DFT results

r2SCAN with spin–orbit coupling predicts that SrZr4(PO4)6 in R-3 has a SOC-corrected r2SCAN band gap of 5.21 eV. DFT-r2SCAN predicts that Ni3Al2 in Fdd2 has a reflectance at a wavelength of 450 nm of 42 %, a reflectance at a wavelength of 550 nm of 51 %, a reflectance at a wavelength of 633 nm of 53 % and a reflectance at a wavelength of 650 nm of 53 %. DFT-r2SCAN predicts that CaGdPt2 in P4/mmm has a density of states at the Fermi level of 0.38 per eV per atom. r2SCAN+rVV10 gives K2CeAcSe4 in P2/m a volume per atom of 32.5 Å^3/atom. DFT-r2SCAN predicts that MgNi6In5 in Immm has a density of states at the Fermi level of 0.45 per eV per atom. DFT-r2SCAN predicts that Eu2AmTaO6 in P21/c has a principal component of the electric field gradient at the europium site of -12.3 ×10²¹ V/m², a Eu quadrupolar asymmetry parameter ηQ of 0.91, a magnitude of the Eu quadrupole coupling constant of 269 MHz, a highest Eu NQR frequency of 72.1 MHz, a principal component of the electric field gradient at the tantalum site of -4.61 ×10²¹ V/m² and a Ta quadrupolar asymmetry parameter ηQ of 0.90. DFT-r2SCAN gives YMg2Zn4 in Immm (remark: metallic, and in good metals electrons carry most of the heat) a B/G ratio of 2.14, a longitudinal sound velocity of 4.47 km/s, a transverse wave speed cT of 2.40 km/s, a mean sound velocity vm of 2.68 km/s, a θD of 299 K and a κL,min of 0.72 W/m·K. r2SCAN+rVV10 gives BaIn2P2 in R-3m an energy above the hull (EAH) of 7 meV atom⁻¹, a crystal binding energy relative to isolated atoms of 3.69 eV per atom and a ρ_calc of 5.13 g/cm^3.